Simulation summary

NaAlThO4 in I4mm / DFT-r2SCAN / formation energy per atom -3.25 eV atom⁻¹
RhAsSe in P213 / DFT-r2SCAN / computed Eg^dir 1.52 eV